- CoNi2, (001) film, about 12 Å thick ({111} on the underlying cubic axes), with Cu for the outermost Ni: DFT-r2SCAN vacuum work function 4.92 eV
- ordered Sr0.25Ca0.75Zn2 (P3m1): DFT-r2SCAN cell parameter a 5.638 angstrom, lattice parameter c 8.786 angstrom
- ordered Ga0.4Al0.6P0.2As0.8 (R3m): DFT-r2SCAN heat of formation -0.57 eV per atom
- V3WMn4 (Pmmm), neutral Mn_V (14-fold site), supercell size: 32 atoms: DFT-r2SCAN (remark: doubtful) mean outward relaxation of the nearest neighbours around the defect 0.011 angstrom, largest displacement of a host atom 0.058 angstrom
- ordered RuAs1.5P0.5 (Pm), Re_Ru (next to 5 As and 1 P), on 1 of 8 sublattice sites: DFT-r2SCAN M_tot per cell 1 μB, largest local magnetic moment (spin contribution) 0.561 μB
- LaScAl2O6 (Imm2), (100) facet, film 10.6 angstroms in thickness: r2SCAN+rVV10 (remark: doubtful: the cells may differ in a second way, such as a distortion that only some of them made, so their differences needn't come from the stated change) ionization potential 5.88 eV
- Ti2V2SiC2 (C2/m): DFT-r2SCAN (remark: doubtful: the cell and its end members may not have kept one structure) mixing energy relative to Ti2V2C3 and Ti2V2Si3 in the C2/m structure 182.9 meV atom⁻¹
- FeSeO4 (Pmn21), N_O (site 1 of 3), 3.12% N doping: r2SCAN+rVV10 (remark: not the ground state) calculated largest spacing between adjacent energy levels near the Fermi level 0.923 eV, calculated energy of the lowest unoccupied state relative to the highest occupied state 0.024 eV